- Ga1 O6 Sc3 (R-3): SCAN (remark: doubtful: it includes the strain energy of another functional's geometry) alloy formation enthalpy from the R-3 parent compounds Sc2O3 and Ga2O3 20.93 meV atom⁻¹